First-principles data

Q: What does r²SCAN molecular dynamics give for the recoil ejection of MoF from the surface of pristine Mo(100) after an uptake of 1.3 F atoms nm⁻² (kick along the outward normal to the group MoF as a whole with ligands that it shared with its neighbours, which has 9 Mo-Mo and 1 F-Mo bonds to the surface and whose Mo lies 1.69 Å below the highest atom, 0.79 nm² cell at 0 K, one trajectory after a recoil of 7.926 eV)?
A: The net spin moment inside the atomic spheres of the MoF at 167.04 fs is 3.90 μ_B and the net spin moment inside the atomic spheres of the MoF at 219.34 fs is 3.92 μ_B.